DFT results

DFT (r2SCAN) run on Ca2PN3(021) surface (Cmce), outermost layer Ca, subsurface N, Ca (out of CaN), N (out of CaN), P, N and Ca, from the bulk band edges finished: E_vac − E_CBM = -0.45 eV
hybrid DFT (HSE06) run on Ru3Al2Si3 (P-1), Si vacancy, site 2i at 0.27 0.03 0.52 finished: transition level ε(3-/4-) measured from the VBM = 0.03 eV, transition level ε(3-/4-) measured down from the CBM = 0.57 eV
DFT (r2SCAN) run on RuMn2Ti3Si3(010) surface (Amm2), outermost layer Mn, subsurface Si finished: E_vac − EF = 4.32 eV
DFT (r2SCAN) run on hexagonal Laves phase Os2Sm(10-10) surface, outermost layer Sm2Os, subsurface 2 Os finished: change in distance of the outermost Sm atoms from the slab midplane on relaxation = 0.21 Å, change in distance of the outermost Os atoms from the slab midplane on relaxation = -0.15 Å